Crystal  Case  Theory  Remark  ¹⁷⁷Hf isotropic hyperfine parameter a_iso [MHz]  Dipolar ¹⁷⁷Hf hyperfine coupling constant T (A∥ = a_iso + 2T) [MHz]
baddeleyite-type hafnium dioxide  complex formed by zirconium replacing hafnium and an oxygen vacancy, charge -1, spin 1/2, on the O site with 4 Hf at a mean 2.20 Å, about C1 symmetry, nucleus: Hf with 6 O at 2.08 to 2.21 Å, 3.27 Å from the atom with the most spin  PBEsol on HSE06 geometries  hardly checked against measurements for such a metal; the orbital term is left out, and may be large; the isotropic part lacks core polarization  -10.5  5.65